Relaxed structures from a DFT study of these cases:
- F on N's site with added H near the interface of SiO2 on the polar faces of GaN
- F on N's site near the interface of SiO2 on the polar faces of GaN

They can include metastable forms and reference structures, such as a clean host or a free molecule. Learned potentials proposed many of the starting structures, and made any amorphous part.

A periodic cell (FGa79H6N74O73Si33, charge +1, net moment 1 μB), relaxed in HSE06:
266
Lattice="11.4786 0 0 -0.4415 11.4701 0 0.483 -0.349 25.1699" pbc="T T T"
N 2.314 8.857 0.441
N 8.468 7.212 0.511
N 4.602 11.122 0.61
N 9.393 4.191 0.708
N 3.232 5.741 0.716
N 0.133 6.49 0.711
N 5.417 8.021 0.687
N 1.025 3.473 0.845
N 6.256 4.89 0.751
N 10.722 9.575 0.821
N 1.902 0.469 0.852
N 10.326 1.193 0.903
N 7.202 1.932 0.894
N 7.729 10.366 0.852
N 4.118 2.728 0.966
Ga 10.271 7.746 1.23
Ga 4.081 9.358 1.213
Ga 3.728 0.89 1.35
Ga 11.143 4.748 1.34
Ga 8.022 5.441 1.25
Ga 1.892 7.072 1.257
Ga 7.202 8.561 1.305
Ga 1.041 10.098 1.309
Ga 6.763 0.122 1.382
Ga 8.984 2.43 1.415
Ga 2.775 4.004 1.431
Ga 5.003 6.214 1.359
Ga 0.574 1.71 1.49
Ga 5.886 3.19 1.513
Ga 9.466 10.896 1.486
N 1.908 7.053 3.249
N 10.273 7.787 3.226
N 4.099 9.324 3.221
N 6.756 0.13 3.347
N 3.687 0.898 3.335
N 11.172 4.731 3.303
N 8.071 5.503 3.267
N 4.989 6.267 3.307
N 7.189 8.552 3.264
N 1.033 10.078 3.277
N 0.592 1.684 3.416
N 8.957 2.429 3.373
N 5.874 3.195 3.432
N 2.78 3.985 3.368
N 9.426 10.848 3.414
Ga 9.41 4.223 3.897
Ga 6.303 4.999 3.939
Ga 3.221 5.777 3.943
Ga 0.132 6.53 3.887
Ga 8.524 7.299 3.873
Ga 5.418 8.058 3.912
Ga 2.357 8.822 3.924
Ga 10.757 9.55 3.933
Ga 1.921 0.383 3.956
Ga 10.3 1.17 4.009
Ga 7.195 1.907 3.999
Ga 4.091 2.684 3.997
Ga 1.017 3.477 3.985
Ga 7.641 10.328 3.957
Ga 4.549 11.085 3.955
N 1.904 0.385 5.914
N 7.178 1.925 5.943
N 1.014 3.462 5.922
N 9.413 4.22 5.864
N 6.316 5.008 5.921
N 3.24 5.764 5.896
N 0.131 6.524 5.873
N 8.525 7.317 5.852
N 5.432 8.047 5.894
N 2.358 8.829 5.892
N 10.759 9.562 5.893
N 7.639 10.329 5.921
N 4.551 11.09 5.924
N 10.295 1.163 5.964
N 4.093 2.7 5.953
Ga 8.102 5.519 6.259
Ga 3.659 0.896 6.55
Ga 8.945 2.442 6.51
Ga 11.175 4.731 6.512
Ga 1.915 7.04 6.498
Ga 10.289 7.802 6.523
Ga 7.186 8.556 6.544
Ga 9.422 10.818 6.53
Ga 6.757 0.135 6.559
Ga 0.605 1.673 6.556
Ga 5.865 3.221 6.564
Ga 2.764 3.995 6.553
Ga 4.989 6.276 6.579
Ga 4.118 9.312 6.569
Ga 1.027 10.086 6.564
F 8.501 5.628 8.23
N 8.913 2.45 8.446
N 1.916 7.046 8.429
N 6.761 0.15 8.521
N 3.642 0.895 8.504
N 0.606 1.664 8.519
N 5.835 3.237 8.514
N 2.727 4.005 8.499
N 11.171 4.704 8.466
N 4.97 6.265 8.543
N 10.269 7.815 8.489
N 7.189 8.551 8.52
N 4.135 9.306 8.548
N 1.024 10.093 8.544
N 9.432 10.8 8.487
Ga 10.275 1.15 9.004
Ga 0.157 6.522 9.006
Ga 7.147 1.961 9.144
Ga 4.043 2.712 9.075
Ga 2.337 8.794 9.138
Ga 4.542 11.127 9.122
Ga 1.909 0.392 9.227
Ga 1.007 3.444 9.193
Ga 9.513 4.089 9.171
Ga 3.19 5.773 9.185
Ga 5.454 8.009 9.221
Ga 10.77 9.561 9.212
Ga 7.663 10.364 9.158
Ga 8.551 7.46 9.268
Ga 6.152 4.963 9.387
N 10.214 1.187 10.879
N 0.206 6.519 10.867
N 3.972 2.745 10.958
N 7.104 1.958 11.088
N 9.343 4.214 11.054
N 3.206 5.765 11.109
N 2.364 8.8 11.085
N 7.731 10.361 11.103
N 4.522 11.146 11.103
N 0.88 3.425 11.213
N 8.505 7.271 11.182
N 5.471 8.042 11.237
N 1.912 0.402 11.278
N 10.781 9.485 11.251
N 6.139 4.926 11.382
Ga 4.116 9.339 11.474
Ga 11.104 4.85 11.627
Ga 6.785 0.152 11.693
Ga 3.725 1.034 11.742
Ga 0.416 1.566 11.708
Ga 8.898 2.405 11.669
Ga 10.354 7.593 11.708
Ga 9.526 10.908 11.676
Ga 5.685 3.085 11.801
Ga 2.707 3.992 11.798
Ga 7.972 5.441 11.752
Ga 1.88 7.006 11.784
Ga 7.242 8.627 11.901
Ga 1.089 10.034 11.925
Ga 4.865 6.275 12.026
O 10.613 6.055 13.06
O 10.951 0.351 13.165
O 4.84 2.022 13.23
H 2.719 3.937 13.327
H 1.65 6.955 13.296
O 6.643 -0.165 13.43
O 8.941 2.008 13.425
O 8.183 5.301 13.534
O 7.407 8.951 13.679
O 1.475 9.777 13.664
O 4.749 6.45 13.831
Si 9.821 0.942 14.249
Si 9.584 5.581 14.25
Si 7.07 10.369 14.401
O 8.498 11.131 14.72
Si 4.923 2.411 14.837
O 6.022 3.623 14.889
O 10.132 4.253 14.956
O 3.064 8.059 14.994
Si 2.353 9.506 14.974
O 3.554 10.609 14.97
Si 3.88 6.682 15.174
O 3.474 2.895 15.349
O 2.801 5.464 15.331
O 9.586 6.825 15.277
O 10.575 1.687 15.459
O 0.958 3.505 15.698
O 6.107 10.249 15.706
O 5.406 1.185 15.751
Si 10.872 3.21 15.942
Si 2.469 4.012 15.955
O 7.342 5.829 16.023
Si 4.733 11.065 15.99
Si 6.745 4.307 16.177
O 1.486 9.649 16.31
Si 8.487 6.929 16.449
O 4.747 6.782 16.575
O 7.874 3.293 16.714
O 8.161 8.503 16.683
O 10.461 9.861 16.864
O 5.593 4.439 17.31
O 10.318 3.348 17.47
O 2.605 4.106 17.534
Si 0.454 9.606 17.523
Si 8.992 9.635 17.511
O 4.237 10.792 17.5
O 8.074 10.953 17.696
Si 5.243 5.923 17.882
O 9.087 6.439 17.865
Si 8.793 3.193 18.054
O 0.524 8.169 18.289
O 0.848 10.8 18.558
O 6.583 6.412 18.698
O 8.557 1.805 18.821
Si 2.722 4.854 18.942
O 4.044 5.796 18.948
Si 4.863 -0.184 19.031
Si 7.987 0.309 19.002
O 9.369 9.2 19.029
O 8.332 4.344 19.105
Si 8.114 5.951 19.069
O 6.4 0.277 19.165
O 1.436 5.797 19.209
O 3.964 1.144 19.283
Si 0.977 7.301 19.585
O 2.869 3.64 19.974
O 4.014 10.04 20.008
Si 1.168 -0.148 20.091
O 2.257 8.036 20.236
O 1.631 1.385 20.318
Si 3.108 2.085 20.298
O 8.133 11.081 20.347
Si 9.411 10.104 20.379
O 8.589 6.609 20.455
O 10.676 11.092 20.537
O 11.214 7.154 20.638
Si 2.86 9.362 20.934
O 1.668 10.444 21.059
Si 9.754 7.364 21.288
O 9.44 8.942 21.485
O 3.962 2.187 21.665
O 5.362 0.048 22.34
O 3.248 8.92 22.457
Si 4.839 1.483 22.801
O 9.656 6.755 22.814
O 5.734 8.962 23.413
O 4.943 4.496 23.5
O 1.139 7.649 23.521
O 9.795 2.234 23.63
O 6.046 2.252 23.572
O 11.072 4.599 23.551
O 2.346 5.04 23.561
O 1.135 1.181 23.743
O 8.379 4.424 23.653
O 6.978 6.563 23.658
O 7.797 -0.248 23.821
O 4.278 6.922 23.811
Si 2.31 8.697 23.776
O 9.917 10.647 23.839
Ga 5.612 10.702 23.774
Ga 0.785 5.899 23.914
Si 8.533 7.046 23.936
O 8.316 8.632 23.854
O 1.673 10.198 23.883
O 3.713 1.039 23.953
Si 9.807 3.773 24.049
Ga 6.616 4.009 23.955
Ga 10.868 0.888 24.091
Si 3.791 5.389 24.085
Si 5.743 7.561 24.085
Si 2.332 0.277 24.26
Si 8.452 10.167 24.251
H 7.65 1.545 25.04
H 1.523 3.065 24.993
H 11.15 9.355 24.977
H 4.679 2.393 25.121

A periodic cell (FGa79H6N74O73Si33, charge +1, net moment 1 μB), relaxed in HSE06:
266
Lattice="11.4786 0 0 -0.4415 11.4701 0 0.483 -0.349 25.1699" pbc="T T T"
N 2.315 8.85 0.446
N 8.468 7.206 0.51
N 4.602 11.115 0.616
N 9.394 4.183 0.703
N 3.235 5.735 0.721
N 0.133 6.485 0.714
N 5.419 8.013 0.695
N 1.028 3.465 0.845
N 6.257 4.882 0.751
N 10.72 9.565 0.828
N 1.902 0.46 0.857
N 10.326 1.184 0.903
N 7.199 1.925 0.899
N 7.728 10.355 0.858
N 4.122 2.721 0.974
Ga 8.023 5.434 1.249
Ga 10.266 7.736 1.241
Ga 4.082 9.35 1.219
Ga 11.144 4.74 1.337
Ga 1.893 7.064 1.261
Ga 7.205 8.549 1.318
Ga 1.039 10.089 1.313
Ga 6.764 0.113 1.387
Ga 3.729 0.884 1.354
Ga 8.983 2.422 1.411
Ga 2.777 3.997 1.434
Ga 5.008 6.205 1.37
Ga 0.573 1.703 1.491
Ga 5.888 3.188 1.524
Ga 9.465 10.888 1.49
N 10.263 7.774 3.238
N 4.1 9.316 3.227
N 3.687 0.892 3.34
N 11.175 4.724 3.296
N 8.073 5.492 3.252
N 4.997 6.257 3.319
N 1.91 7.046 3.252
N 7.194 8.535 3.279
N 1.029 10.069 3.282
N 6.757 0.119 3.353
N 0.591 1.676 3.416
N 8.955 2.417 3.367
N 5.877 3.193 3.443
N 2.782 3.978 3.372
N 9.425 10.838 3.418
Ga 9.405 4.218 3.888
Ga 3.225 5.771 3.945
Ga 0.13 6.522 3.884
Ga 8.518 7.265 3.906
Ga 5.42 8.049 3.92
Ga 2.356 8.816 3.925
Ga 10.751 9.537 3.938
Ga 1.918 0.376 3.955
Ga 10.297 1.163 4.007
Ga 7.196 1.899 3.998
Ga 4.094 2.68 4
Ga 1.015 3.47 3.981
Ga 6.326 4.997 3.965
Ga 7.642 10.313 3.964
Ga 4.549 11.077 3.957
N 9.437 4.185 5.83
N 1.901 0.378 5.915
N 7.175 1.916 5.945
N 1.02 3.454 5.919
N 6.334 5.005 5.938
N 3.241 5.763 5.902
N 0.13 6.521 5.871
N 8.513 7.274 5.888
N 5.43 8.044 5.907
N 2.355 8.826 5.894
N 10.751 9.547 5.901
N 7.636 10.316 5.93
N 4.548 11.085 5.928
N 10.296 1.145 5.963
N 4.093 2.695 5.96
Ga 3.655 0.891 6.544
Ga 0.601 1.668 6.548
Ga 8.949 2.431 6.499
Ga 2.763 3.992 6.548
Ga 11.174 4.725 6.492
Ga 8.143 5.457 6.457
Ga 1.909 7.039 6.492
Ga 10.272 7.784 6.522
Ga 9.418 10.808 6.533
Ga 6.755 0.128 6.557
Ga 5.87 3.224 6.553
Ga 4.998 6.268 6.572
Ga 7.19 8.538 6.559
Ga 4.114 9.309 6.569
Ga 1.019 10.079 6.561
N 8.907 2.437 8.438
N 11.165 4.719 8.447
N 1.893 7.061 8.426
N 6.746 0.162 8.522
N 3.631 0.895 8.502
N 0.6 1.668 8.513
N 5.828 3.247 8.518
N 2.716 4.013 8.498
N 10.238 7.804 8.496
N 7.17 8.583 8.542
N 1.009 10.095 8.545
N 9.424 10.802 8.493
N 4.941 6.285 8.551
N 4.119 9.316 8.553
Ga 10.271 1.157 9.001
F 7.729 5.724 9.046
Ga 0.137 6.529 9.002
Ga 7.147 1.963 9.139
Ga 4.019 2.703 9.066
Ga 9.453 4.146 9.074
Ga 2.323 8.804 9.14
Ga 4.533 11.133 9.125
Ga 1.896 0.396 9.223
Ga 0.986 3.448 9.185
Ga 3.147 5.792 9.177
Ga 5.437 8.034 9.227
Ga 10.758 9.565 9.215
Ga 7.65 10.387 9.165
Ga 8.538 7.529 9.321
Ga 5.955 4.929 9.408
N 10.213 1.197 10.874
N 0.197 6.534 10.865
N 3.972 2.764 10.952
N 9.323 4.236 10.995
N 7.103 1.975 11.084
N 3.201 5.777 11.104
N 2.356 8.811 11.087
N 7.723 10.382 11.115
N 4.518 11.16 11.108
N 0.87 3.437 11.202
N 8.502 7.316 11.232
N 5.465 8.058 11.246
N 1.909 0.416 11.276
N 6.152 4.95 11.335
N 10.777 9.498 11.256
Ga 4.106 9.354 11.48
Ga 8.905 2.433 11.641
Ga 11.079 4.855 11.59
Ga 6.781 0.174 11.7
Ga 3.72 1.05 11.736
Ga 0.41 1.578 11.706
Ga 10.354 7.608 11.725
Ga 9.522 10.925 11.677
Ga 5.688 3.098 11.796
Ga 2.691 4.004 11.791
Ga 7.99 5.466 11.753
Ga 1.869 7.015 11.783
Ga 7.235 8.656 11.929
Ga 1.085 10.049 11.926
Ga 4.861 6.293 12.02
O 10.602 6.042 13.049
O 10.955 0.37 13.163
O 4.843 2.055 13.225
H 2.708 3.946 13.32
H 1.639 6.961 13.295
O 6.632 -0.123 13.44
O 8.961 2.047 13.405
O 8.177 5.28 13.529
O 7.377 8.985 13.704
O 1.474 9.792 13.664
O 4.759 6.416 13.827
Si 9.822 0.974 14.238
Si 9.576 5.581 14.246
Si 7.058 10.411 14.412
O 8.492 11.17 14.711
Si 4.92 2.439 14.835
O 6.027 3.642 14.886
O 3.105 8.082 14.948
O 10.123 4.272 14.981
Si 2.363 9.515 14.967
O 3.546 10.636 14.973
Si 3.889 6.689 15.164
O 3.469 2.93 15.333
O 2.786 5.494 15.336
O 9.572 6.846 15.251
O 10.577 1.708 15.455
O 0.955 3.527 15.709
O 6.102 10.293 15.721
O 5.387 1.215 15.758
Si 10.871 3.225 15.954
Si 2.465 4.037 15.956
O 7.342 5.844 16.015
Si 4.719 11.095 15.998
Si 6.75 4.321 16.176
O 1.499 9.617 16.309
Si 8.487 6.946 16.438
O 4.749 6.793 16.568
O 7.877 3.306 16.713
O 8.166 8.52 16.678
O 10.474 9.862 16.862
O 5.598 4.453 17.307
O 10.319 3.35 17.482
O 2.62 4.118 17.535
Si 0.466 9.6 17.522
Si 9.003 9.645 17.509
O 4.221 10.809 17.503
O 8.095 10.969 17.694
Si 5.247 5.938 17.877
O 9.091 6.449 17.851
Si 8.79 3.203 18.058
O 0.524 8.166 18.294
O 0.867 10.797 18.552
O 6.588 6.432 18.687
O 8.546 1.818 18.827
Si 2.733 4.861 18.945
O 4.051 5.81 18.947
Si 4.866 -0.18 19.037
Si 7.994 0.314 19.002
O 9.372 9.204 19.026
O 8.331 4.36 19.102
Si 8.119 5.967 19.06
O 6.407 0.266 19.158
O 1.443 5.798 19.213
O 3.98 1.154 19.294
Si 0.981 7.301 19.591
O 2.884 3.647 19.976
O 4.017 10.042 20.011
Si 1.178 -0.145 20.084
O 2.26 8.04 20.238
O 1.639 1.39 20.308
Si 3.115 2.091 20.304
O 8.141 11.087 20.346
O 8.593 6.626 20.445
Si 9.419 10.109 20.376
O 10.684 11.098 20.523
O 11.219 7.151 20.643
Si 2.863 9.365 20.939
O 1.672 10.449 21.059
Si 9.757 7.369 21.289
O 9.453 8.949 21.484
O 3.957 2.187 21.678
O 5.365 0.046 22.343
O 3.251 8.92 22.459
Si 4.838 1.478 22.809
O 9.651 6.753 22.811
O 5.732 8.957 23.423
O 4.945 4.495 23.499
O 11.071 4.598 23.548
O 1.145 7.641 23.52
O 6.042 2.247 23.582
O 9.802 2.228 23.624
O 8.379 4.415 23.65
O 2.348 5.032 23.569
O 1.137 1.172 23.745
O 6.978 6.559 23.662
O 7.797 -0.252 23.828
O 4.277 6.918 23.818
O 8.315 8.629 23.85
Si 2.314 8.69 23.779
O 9.917 10.64 23.843
Ga 5.612 10.698 23.779
Ga 0.786 5.893 23.918
Si 8.532 7.044 23.937
O 1.672 10.189 23.888
O 3.714 1.027 23.96
Si 9.808 3.767 24.045
Ga 6.616 4.005 23.96
Ga 10.87 0.881 24.092
Si 3.793 5.384 24.091
Si 5.743 7.556 24.093
Si 2.332 0.268 24.265
Si 8.452 10.161 24.257
H 7.64 1.538 25.044
H 1.53 3.055 24.993
H 11.149 9.342 24.984
H 4.688 2.387 25.129

A periodic cell (FGa79H6N74O73Si33), relaxed in HSE06:
266
Lattice="11.4786 0 0 -0.4415 11.4701 0 0.483 -0.349 25.1699" pbc="T T T"
N 2.328 8.838 0.448
N 8.48 7.195 0.509
N 4.612 11.104 0.62
N 9.406 4.172 0.694
N 6.271 4.871 0.749
N 3.252 5.723 0.726
N 0.145 6.475 0.717
N 5.433 8 0.705
N 1.042 3.453 0.839
N 10.732 9.55 0.83
N 1.914 0.448 0.856
N 10.336 1.173 0.898
N 7.207 1.914 0.899
N 7.737 10.341 0.859
N 4.139 2.71 0.976
Ga 4.096 9.338 1.231
Ga 11.156 4.727 1.341
Ga 8.037 5.423 1.262
Ga 1.906 7.051 1.27
Ga 10.274 7.722 1.258
Ga 7.221 8.533 1.339
Ga 1.05 10.076 1.32
Ga 6.776 0.103 1.397
Ga 3.741 0.875 1.364
Ga 8.993 2.413 1.414
Ga 2.791 3.983 1.438
Ga 5.026 6.19 1.39
Ga 0.584 1.693 1.492
Ga 5.904 3.184 1.54
Ga 9.476 10.876 1.492
N 8.088 5.477 3.245
N 10.266 7.758 3.247
N 4.114 9.303 3.231
N 3.7 0.881 3.342
N 11.189 4.712 3.287
N 5.019 6.238 3.333
N 1.925 7.034 3.252
N 7.213 8.514 3.294
N 1.04 10.055 3.283
N 6.769 0.104 3.354
N 0.603 1.663 3.409
N 8.966 2.403 3.357
N 2.796 3.966 3.369
N 9.436 10.824 3.414
N 5.894 3.191 3.453
Ga 9.416 4.207 3.903
Ga 0.141 6.508 3.89
Ga 5.436 8.034 3.937
Ga 2.368 8.803 3.931
Ga 10.758 9.521 3.946
Ga 1.929 0.364 3.959
Ga 10.307 1.15 4.007
Ga 7.209 1.889 4.004
Ga 4.111 2.673 4.009
Ga 1.027 3.459 3.98
Ga 6.364 4.991 4.018
Ga 3.243 5.757 3.953
Ga 8.527 7.228 3.958
Ga 7.655 10.297 3.974
Ga 4.562 11.065 3.965
N 9.464 4.16 5.805
N 1.913 0.365 5.911
N 7.182 1.904 5.94
N 1.041 3.438 5.908
N 3.253 5.752 5.9
N 0.142 6.513 5.864
N 8.519 7.223 5.927
N 5.441 8.032 5.916
N 2.367 8.817 5.894
N 10.76 9.532 5.902
N 7.646 10.301 5.931
N 4.558 11.074 5.93
N 10.31 1.124 5.951
N 4.108 2.686 5.962
N 6.38 5.001 5.977
Ga 3.666 0.883 6.545
Ga 0.609 1.657 6.543
Ga 8.965 2.419 6.492
Ga 11.188 4.707 6.486
Ga 1.917 7.027 6.492
Ga 10.269 7.766 6.528
Ga 9.427 10.796 6.54
Ga 6.767 0.12 6.56
Ga 5.887 3.226 6.562
Ga 2.774 3.983 6.553
Ga 5.017 6.247 6.584
Ga 7.211 8.514 6.572
Ga 4.126 9.296 6.577
Ga 1.026 10.067 6.561
Ga 8.213 5.387 6.702
N 8.915 2.426 8.42
N 11.182 4.714 8.43
N 1.878 7.068 8.421
N 6.742 0.173 8.52
N 3.631 0.889 8.5
N 0.604 1.661 8.501
N 5.816 3.246 8.524
N 2.712 4.004 8.498
N 10.238 7.818 8.499
N 7.168 8.618 8.546
N 1.014 10.095 8.54
N 9.429 10.807 8.496
N 4.888 6.287 8.552
N 4.12 9.314 8.558
Ga 9.301 4.305 8.86
Ga 10.264 1.182 8.987
Ga 0.122 6.518 8.985
Ga 7.162 1.978 9.124
Ga 4.011 2.697 9.067
Ga 2.322 8.801 9.136
Ga 4.537 11.133 9.121
Ga 1.893 0.396 9.213
Ga 0.96 3.451 9.164
Ga 3.115 5.791 9.174
Ga 5.445 8.021 9.224
Ga 10.761 9.571 9.212
Ga 7.65 10.407 9.162
F 7.444 5.997 9.304
Ga 8.541 7.568 9.339
Ga 5.889 4.922 9.43
N 10.206 1.209 10.86
N 9.274 4.279 10.887
N 0.188 6.546 10.851
N 3.954 2.763 10.954
N 7.092 1.985 11.073
N 3.18 5.779 11.107
N 2.352 8.815 11.085
N 7.717 10.399 11.117
N 4.514 11.162 11.105
N 0.849 3.445 11.184
N 1.9 0.421 11.267
N 8.518 7.358 11.267
N 5.465 8.056 11.251
N 10.78 9.515 11.254
N 6.109 4.938 11.367
Ga 11.025 4.855 11.508
Ga 4.106 9.352 11.464
Ga 8.903 2.484 11.574
Ga 6.779 0.191 11.69
Ga 3.708 1.046 11.721
Ga 0.401 1.593 11.685
Ga 7.97 5.481 11.713
Ga 10.36 7.622 11.726
Ga 9.52 10.942 11.661
Ga 5.674 3.096 11.8
Ga 2.663 4.005 11.782
Ga 1.85 7.016 11.776
Ga 7.235 8.671 11.934
Ga 1.082 10.058 11.916
Ga 4.843 6.291 12.024
O 10.603 6.015 13.028
O 10.954 0.389 13.154
O 4.823 2.057 13.231
H 2.677 3.943 13.313
H 1.621 6.993 13.291
O 6.613 -0.083 13.437
O 8.986 2.102 13.355
O 8.166 5.275 13.5
O 7.355 9.02 13.711
O 1.47 9.809 13.662
O 4.737 6.431 13.836
Si 9.815 1.016 14.201
Si 9.561 5.584 14.213
Si 7.047 10.453 14.401
O 8.475 11.222 14.691
Si 4.9 2.449 14.831
O 6.01 3.65 14.885
O 10.091 4.303 15.012
O 3.089 8.097 14.968
Si 2.354 9.533 14.963
O 3.542 10.649 14.975
Si 3.873 6.704 15.169
O 9.545 6.863 15.212
O 3.451 2.944 15.334
O 10.561 1.733 15.438
O 2.769 5.512 15.355
O 0.936 3.55 15.719
O 6.104 10.331 15.723
O 5.363 1.236 15.774
Si 10.852 3.243 15.951
Si 2.449 4.05 15.959
O 7.327 5.852 16.005
Si 4.712 11.112 15.998
Si 6.739 4.328 16.167
O 1.492 9.643 16.308
Si 8.479 6.951 16.412
O 4.737 6.806 16.576
O 7.864 3.312 16.711
O 8.159 8.524 16.677
O 10.469 9.866 16.863
O 5.593 4.462 17.307
O 10.308 3.346 17.488
O 2.614 4.113 17.54
Si 0.462 9.607 17.52
Si 8.997 9.648 17.506
O 4.216 10.81 17.502
O 8.093 10.973 17.695
O 9.085 6.447 17.826
Si 5.242 5.945 17.876
Si 8.778 3.207 18.053
O 0.526 8.169 18.287
O 0.86 10.798 18.558
O 6.584 6.442 18.683
O 8.528 1.825 18.828
Si 2.732 4.859 18.947
Si 4.861 -0.181 19.034
Si 7.989 0.317 19.001
O 4.05 5.808 18.951
Si 8.117 5.976 19.043
O 9.369 9.208 19.024
O 8.323 4.368 19.096
O 6.403 0.262 19.161
O 1.442 5.798 19.214
O 3.976 1.154 19.291
Si 0.98 7.303 19.586
O 2.883 3.646 19.982
O 4.013 10.043 20.01
Si 1.177 -0.147 20.092
O 2.261 8.04 20.231
O 1.642 1.386 20.317
Si 3.118 2.089 20.308
O 8.141 11.092 20.345
O 8.597 6.634 20.426
Si 9.416 10.111 20.376
O 10.682 11.1 20.528
O 11.218 7.157 20.636
Si 2.864 9.36 20.942
O 1.671 10.443 21.063
Si 9.755 7.369 21.285
O 9.45 8.949 21.481
O 3.97 2.176 21.674
O 5.371 0.032 22.352
O 3.26 8.906 22.455
Si 4.847 1.468 22.812
O 9.648 6.747 22.8
O 5.737 8.947 23.433
O 4.957 4.487 23.498
O 11.076 4.601 23.539
O 1.161 7.629 23.516
O 6.053 2.239 23.576
O 9.826 2.223 23.608
O 8.388 4.398 23.637
O 2.361 5.023 23.575
O 1.147 1.151 23.737
O 6.987 6.55 23.666
O 7.806 -0.264 23.826
O 4.288 6.909 23.823
O 8.324 8.621 23.844
Si 2.331 8.676 23.785
O 9.922 10.631 23.839
Ga 5.619 10.688 23.794
Ga 0.799 5.883 23.929
Si 8.54 7.037 23.942
O 1.693 10.177 23.884
O 3.72 1.025 23.959
Si 9.819 3.759 24.042
Ga 6.627 3.997 23.97
Ga 10.879 0.87 24.095
Si 3.807 5.374 24.1
Si 5.754 7.546 24.106
Si 2.343 0.256 24.268
Si 8.46 10.15 24.261
H 7.641 1.529 25.046
H 1.546 3.044 24.988
H 11.161 9.321 24.985
H 4.71 2.375 25.133
